Computed values

compound, theory, remark, result
gas-phase reaction Zr(NMe2)3(OEt) → ZrH(NMe2)3 + MeCHO, ωB97M(2)//PBE0-D3(BJ), not checked against measurements, reaction enthalpy at 298 K 229.3 kJ/mol
gas-phase reaction Pt(MeCp)Me3 + NH3 → Pt(MeCp)Me2(NH2) + CH4, PBE0-D3(BJ), not checked against measurements, reaction enthalpy at 298 K 19.6 kJ/mol; reaction entropy at 298 K and 1 bar -22 J/(mol K)
gas-phase reaction In(tBu)3 → InH(tBu)2 + Me2C=CH2, ωB97M-V//PBE0-D3(BJ), not checked against measurements, reaction enthalpy at 298 K 69.5 kJ/mol; Gibbs energy of reaction at 298 K and 1 bar 12 kJ/mol; Gibbs energy of reaction at 500 K and 1 bar -29 kJ/mol; Gibbs energy of reaction at 700 K and 1 bar -69 kJ/mol
gas-phase reaction Al(CH3CH(CH2)CH3)Br2 → AlBr2 + CH3CH(CH2)CH3, r2SCAN+rVV10//PBE0-D3(BJ), not checked against measurements, reaction enthalpy at 298 K 298.7 kJ/mol